DFT results

[DFT (r2SCAN)] amorphous indium zinc oxide with an atomic In:Zn ratio of 1:1, O atom (bonded to 3 In and 1 Zn; 3.92 Å from the defect) at an O vacancy holding two H (charge +2; as one H on metal and a hydroxyl; the missing O was bonded to 4 In; nearest metals In at 2.0 Å, In at 2.1 Å, In at 2.4 Å, In at 2.6 Å and In at 3.5 Å) (remark: not checked against measurements; a learned potential made the glass; without the cell's charged background, about 0.2 eV higher per unit of positive charge; with the core hole its sign may differ): O 1s binding energy shift in the initial-state approximation, relative to the O mean in the pristine film = 0.26 eV, defect-induced initial-state shift in the O 1s binding energy of the same atom = -0.03 eV